Simulation summary

At the DFT-r2SCAN level, a (11-20) film of SrCaRhGa (about 11 Å thick (on the ordered crystal's own axes), with Sn for the outermost Ga) shows a density of states within about 0.2 eV of the Fermi energy of 0.835 states/eV per atom.
At the TASK level, the (010) surface of AgInSe2 (Pna21) (4.3 Å film) shows an ionization energy of 5.7 eV.
According to DFT-PBEsol, Si at the Al position (Si_{Al}) in Ta3Ru4Al intermetallic (#123) (1 in 4) has a substitutional energy of 0.3 eV.
According to HSEsol, Hf2AlGa5 (Cmmm) has a theoretical band gap of 0.0 eV.
According to DFT-r2SCAN, the (0001) facet of Sc3Rh2 intermetallic (#164) (16.6 Å film) has an E_surf of 1.0 J/m2.
According to EAM (force field), the (100) surface of PtPd6Au2 (C2/m) (16.7 Å film) has an E_surf of 1.6 J/m2.
At the HSEsol level, Mg5Hf3 (P4/mmm) shows a theoretical band gap of 0.0 eV.
According to DFT-HSE06, the (101) Hf4 P1 Si1 surface (#124) (4.0 Å film) has a theoretical band gap of 0.0 eV.
According to r2SCAN+D3(BJ)-ATM, the (10-11) ζ-V4C3 surface (7.5 Å film) has a density of states within about 0.2 eV of the Fermi energy of 0.499 states/eV per atom.
At the DFT-HSE06 level, Sn at the Ta position (Sn_{Ta}) in gadolinium tantalum oxide GdTaO4 (#13) (1 in 4) (remark: doubtful: it includes the strain energy of another functional's geometry) shows a substitutional energy of 7.8 eV.
According to DFT-r2SCAN, a slab cut parallel to the (110) plane of cesium sodium scandium hydride Cs2NaScH6 (about 9 Å thick, with F for the outermost H) has a conduction band minimum below the vacuum level of 2.0 eV.
At the r2SCAN+D4 level, Cu at the Zn position (Cu_{Zn}) in lithium zinc gallium oxide LiZn2GaO4 (#121) (1 in 8) (remark: doubtful: the run may have ended in a false, metastable or unconverged electronic or spin state) shows a theoretical largest energy gap near the Fermi level of 1.252 eV and a theoretical occupied-unoccupied gap of 0.000 eV.
At the BEEF-vdW level, a neutral Ti vacancy (V_{Ti}) (next to 6 Au, 6 Ti and 2 Zr) in ordered Zr0.25Ti0.75Au (#99) (32-atom cell, from the pure elements) (remark: doubtful: it includes the strain energy of another functional's geometry) shows an E_f of 2.2 eV.
According to DFT-PBEsol, Y2AuZn5 (P21/m) has an a-axis length of 4.161 angstrom, a lattice parameter b of 8.860 angstrom and a c-axis lattice parameter of 8.223 angstrom.
According to PET-OMat-S (machine-learned potential), a neutral Na vacancy (V_{Na}) in Ba3 Bi2 Na3 P1 (#157) (27-atom cell, from the pure elements) has an E_f of 0.8 eV.
According to DFT-HSE06, MnCuIn2 (P4/mmm) (remark: doubtful: it relaxed to a cell whose proportions differ from the given one's by over 8%) has a longitudinal wave speed c_L in a polycrystal of 3.179 km s⁻¹, a transverse sound velocity v_t of the polycrystalline aggregate of 1.292 km s⁻¹ and a Debye temperature from elastic constants of 163.9 K.
At the HSE12s level, the (010) surface of ScHfAu4 (C2/m) (3.5 Å film) (remark: doubtful: it includes the strain energy of another functional's geometry) shows an E_surf of 1.7 J/m2.
According to DFT-r2SCAN, a (11-20) film of CoCu2Al (about 8 Å thick, with Sn for the outermost Al) has a vacuum work function of 4.3 eV.
According to DFT (LDA), the (110) facet of MgHfNiZn intermetallic (#216) (6.7 Å film) has a vacuum work function of 4.3 eV.
According to DFT-HSE06, Ni2Fe2Co3 intermetallic (#8) has a density of states within about 0.4 eV of the Fermi energy of 0.450 states/eV per atom, a spin polarisation near the Fermi level of -52.55 % and a max. atomic spin moment m_s of 3.114 Bohr magnetons.
According to DFT-HSE06, Mn2In3 (P4/m) (remark: not the ground state) has a density of states within about 0.4 eV of the Fermi energy of 0.360 states/eV per atom, a spin polarisation near the Fermi level of -12.45 % and a max. atomic spin moment m_s of 4.509 Bohr magnetons.
At the DFT-PBEsol level, Ti4WCo3 intermetallic (#123) shows a density of states within about 0.2 eV of the Fermi energy of 0.961 states/eV per atom, a VRH shear modulus G of 57.44 GPa, a polycrystalline Young's modulus (Hill) of 156.9 GPa, a second-order elastic constant C11 of 258.3 GPa, a second-order elastic constant C12 of 200.0 GPa and a second-order elastic constant C13 of 130.8 GPa.
According to AM05, Co at the Fe position (Co_{Fe}) in LaFeSn3 intermetallic (#107) (1 in 5) (remark: doubtful: it includes the strain energy of another functional's geometry) has a substitutional energy of -0.5 eV.
According to PET-MAD-S 1.6 (machine-learned potential), In3GaAl4As8 (Pm) has a VRH shear modulus G of 33.87 GPa, a polycrystalline Young's modulus (Hill) of 86.06 GPa, a ν_H of 0.271 and an empirically predicted hardness H_V of 5.114 GPa.